DFT results

r2SCAN+SOC predicts that the (11-20) surface plane of BaGa2Pt2Sr (P-3m1, trigonal) (6.5 Å thick) has a density of states within about 0.2 eV of the Fermi level of 0.503 states/eV per atom.
PBEsol gives the (10-10) surface plane of CoSnU (P-62m, hexagonal) (12.0 Å thick) a density of states within about 0.2 eV of the Fermi level of 1.859 states/eV per atom and a spin polarisation near the Fermi level of 71.77 %.
LDA predicts that the (100) surface of Au6Sn3Bi (Cmc21) (9.3 Å film) has a density of states within about 0.2 eV of the Fermi level of 0.339 states/eV per atom.
BLYP predicts that the (010) surface plane of Ag7Ga2Zn2 (Imm2, orthorhombic) (11.7 Å thick) has a density of states within about 0.2 eV of the Fermi level of 0.283 states/eV per atom.
PBEsol predicts that the (001) surface plane of Al8In (I4/mmm, tetragonal) (6.0 Å thick) (remark: doubtful) has a density of states within about 0.2 eV of the Fermi level of 0.561 states/eV per atom.
PBEsol predicts that the (101) surface of Ta4Pt5Zn (P4/mmm) (8.3 Å film) has a density of states within about 0.2 eV of the Fermi level of 0.690 states/eV per atom.
PBEsol predicts that Sc6MoAs2 (P-62m) has a density of states within about 0.2 eV of the Fermi level of 0.731 states/eV per atom, a shear modulus (Hill average) of 46.80 GPa, a Young's modulus (Hill average) of 118.7 GPa, an elastic constant C11 of 145.8 GPa, an elastic constant C12 of 66.59 GPa and an elastic constant C13 of 58.29 GPa.
optB88-vdW predicts that a thin (100)-oriented layer of Ge2Hf (ca. 8 Å thick, outermost germanium exchanged for lead) has a density of states within about 0.2 eV of the Fermi level of 0.571 states/eV per atom.
mTASK gives the (311) surface plane of L12 Pt3Ti (7.1 Å thick) a density of states within about 0.2 eV of the Fermi level of 0.571 states/eV per atom.
vdW-DF2 gives the (001) surface plane of Ag4As2Ba (P42/mnm, tetragonal) (8.6 Å thick) a density of states within about 0.2 eV of the Fermi level of 0.252 states/eV per atom.
HSE06 predicts that the (100) surface plane of AlCoLa (Pbcm, orthorhombic) (5.6 Å thick) has a density of states within about 0.2 eV of the Fermi level of 0.601 states/eV per atom.
LDA gives the (110) surface plane of AgPtScZn (F-43m, cubic) (4.5 Å thick) a density of states within about 0.2 eV of the Fermi level of 0.601 states/eV per atom.